Computed values

According to TASK on r2SCAN geometries, AlN (P63mc) at a doping level of 1.3×10²¹ cm⁻³ (2.78% substitution of N by S) (neutral-dopant supercell, cell held at the pristine r2SCAN lattice, mirror-only site symmetry, spin-orbit coupling omitted) (remark: not checked against measurements) has a share of the conduction band edge on S of 1.1 % and a spin splitting of the conduction band edge (minority minus majority) of -0.123 eV.